Simulation summary

Q: What does r2SCAN meta-GGA give for one added water molecule (whole or as two hydroxyls) in amorphous In-Ga-Zn oxide (In:Ga:Zn = 1:3:2) (at a site beside a void where it rests at charge 0 as two hydroxyls, with O bonded to Ga at 1.91 Å, Zn at 2.05 Å, and O bonded to Zn at 2.03 Å, Zn at 2.06 Å, In at 2.17 Å) (remark: a learned potential made the glass; not checked against measurements, and a related check on crystals missed; one site in one model; includes a lasting rearrangement of the glass)?
A: The E(2 OH) − E(intact molecule) is -1.33 eV.

Task: estimate the ωB97M-V//r2SCAN+rVV10 result for the reaction Ru(tmm)(CO)3 → Ru(tmm)(CO)2* + CO (Ru(tmm)(CO)3 = tricarbonyl(trimethylenemethane)ruthenium) at a full inhibitor layer of acetylacetone (enol) (bound by Hacac + OH* → C5H7O2* + H2O; 2.0 per nm²) on amorphous TiO2 with 4.1 OH/nm² (supercell area of 1.46 nm²) (remark: not checked against measurements; an unconfirmed saddle; one patch of a glass that a learned potential made).
Answer: ETS relative to the separated reactants 1.09 eV and ETS − EIS, with the adsorbed state as initial state (IS) 1.97 eV

Q: What does HSE06 hybrid DFT give for interstitial W in B4C (space group Cm) (remark: a lower state may be missing; this method missed its lab check)?
A: The highest stable charge state is 2 e.

Q: What does CCSD(T)//ωB97X-D3(BJ) give for the gas-phase EI fragmentation InCl2(NSi2H6) + e⁻ → [NSi2H6]⁺ (rearrangement ion) + InCl2 + 2e⁻ (remark: not checked against measurements)?
A: The reaction threshold energy from thermochemistry at 0 K is 9.12 eV.

Q: What does ωB97M-V//ωB97X-D3(BJ) give for the gas-phase dissociation MgMeCl⁺ → MgMe + Cl⁺ (remark: not checked against measurements)?
A: The fragmentation energy at 0 K is 8.66 eV.

Task: estimate the HSE06 ΔSCF on r2SCAN+rVV10 geometries result for a surface Al atom (bonded to 4 O, and to O of the adsorbate; 2.4 Å below the adsorbate-free surface's top heavy atom) beside reacted atomic O (turned into HO2 (with OH from the slab, on Al)) on amorphous Al2O3 with 7.2 OH groups/nm² (surface concentration Γ = 0.90 nm⁻²) (remark: one small patch, and a learned potential made the glass; the surface is metastable, as it has a lower form; other products may be lower).
Answer: Al 2p3/2 CLS relative to the substrate component 0.69 eV

Q: What does binary-encounter-Bethe (BEB) theory on Hartree-Fock orbitals with an ωB97M-V threshold give for gaseous SiHBr3 (name: tribromosilane) (remark: not checked against measurements)?
A: The total ionisation cross section σ_ion for 12 eV electrons is 0.236 Å², the total ionisation cross section σ_ion for 15 eV electrons is 2.31 Å², the total ionisation cross section σ_ion for 20 eV electrons is 6.17 Å², the total ionisation cross section σ_ion for 30 eV electrons is 10.8 Å², the total ionisation cross section σ_ion for 50 eV electrons is 14.1 Å² and the total ionisation cross section σ_ion for 70 eV electrons is 14.3 Å².

Task: estimate the PBE0-D3(BJ)//ωB97X-D3(BJ) result for the gas-phase dissociative ionization e⁻ + Ru(allyl)I(CO)2 → Ru(allyl)(CO)2 + I⁺ + 2 e⁻ (remark: not checked against measurements; includes a large, rough spin-orbit shift).
Answer: reaction threshold energy from thermochemistry at 0 K 12.52 eV